Simulation summary

crystal, space group, case, functional, remark, result
Mg3AuAg2, P-3m1, "neutral Ag vacancy (site 1 of 3), 36-atom cell, from the pure elements", GGA-PBEsol, -, energy of formation 0.45 eV
TaIn3O4, Imm2, -, SCAN, -, calculated VBM–CBM gap 1.59 eV
ZnCd2SSe2, Pm, "neutral Cd vacancy (site 1 of 4), 48-atom supercell, referenced to the pure elements", GGA-PBEsol, doubtful, energy of formation 3.12 eV
Lu8O8H7F, R3m, -, SevenNet-l3i5 (machine-learned potential), -, arithmetic mean of the Voigt and Reuss shear moduli 51.33 GPa; Young's modulus (Voigt–Reuss–Hill average) 135.3 GPa; ω_max(Γ) of the simulation cell 1234 1/cm; mixing enthalpy with respect to R-3m LuOF and R-3m LuOH 3.333 meV/atom; VRH Poisson's ratio 0.318; longitudinal wave velocity of the polycrystalline aggregate 4.609 km s⁻¹
Al6CoRh2Ru3, Immm, -, r²SCAN, -, V/N 12.9 Å^3/atom
(100)-oriented SnCdNaKS4 surface, I-4, d_slab = 13.9 Å, GGA-PBEsol, -, ionisation energy 6.02 eV
(11-20)-oriented GaIrSrBa surface, R3m, d_slab = 4.3 Å, r²SCAN, doubtful, density of states N(E) averaged over approximately EF ± 0.2 eV 0.645 states/eV per atom
CrW2, -, "(101) thin film, around 12 Å thick, {310} surface in the parent cubic setting, substitutional Si on the outermost W sites", r²SCAN, -, density of states N(E) averaged over approximately EF ± 0.2 eV 0.525 states/eV per atom
HfTi2Si2, P4/mbm, "(100) surface, 10.3 Å film", HSE, -, density of states N(E) averaged over approximately EF ± 0.2 eV 0.606 states/eV per atom
K2H2SSe, P-1, -, PBE0, -, E_onset (α = 10 μm⁻¹) 5.686 eV; reflectivity at 589 nm 6.899 %; real refractive index (589 nm) 1.712; optical extinction coefficient at a wavelength of 589 nm 0.000; real refractive index (193 nm) 2.074; optical extinction coefficient at a wavelength of 193 nm 0.812
Cu6AgIr, P4/mmm, "neutral Cu on the Ir site, 32 atoms per supercell", r²SCAN, -, average outward relaxation of the first-neighbor shell around the defect -0.026 Å; maximum host-atom displacement 0.032 Å
Zr2PbSrSe6, Pmn21, -, r²SCAN, doubtful: the cell and its end members may not have kept one structure, mixing enthalpy with respect to Pnma SrZrSe3 and Pnma PbZrSe3 22.57 meV/atom